{"formula": "reaction Mo((CH3)3CN)2(N(CH3)2)2* → Mo((CH3)3CN)2(CH3NCH2)(N(CH3)2)* + H* on Mo(110) precovered with 2.3 (CH3)3CN per nm²", "case": "1.75 nm² cell", "xc": "rev-vdW-DF2", "remark": "this method missed its lab check on clean surfaces' barriers", "forward barrier Ea,fwd, referenced to the adsorbed reactant [eV]": 0.39, "Ea,app (from the gas-phase reactant) [eV]": -1.24, "transition-state destabilization relative to the clean surface, both energies referenced to the gas (positive = less stable) [eV]": 3.03}